DFT results

HSE06+D3 run on TiBr2Cl in Amm2, +1% biaxial strain in the (100) plane finished: calculated VBM–CBM gap = 1.71 eV